Calculated properties

crystal	case	theory	remark	infrared intensity (per cell, field normal to the surface) [km/mol]
hydroxylated m-HfO2(-111) surface (OH coverage: 2.3 nm⁻² terminal, 2.3 nm⁻² bridging)	band of the torsion of OH bonded to Hf (mixed with the motion of the slab's own bonds; one mode per cell) at the reacting site before the step O-H* + MoO2Cl2 → O-MoO2Cl* + HCl, lateral cell size 1.3 nm²	rev-vdW-DF2	not checked against measurements; less sure, as it couples to atoms that were held	17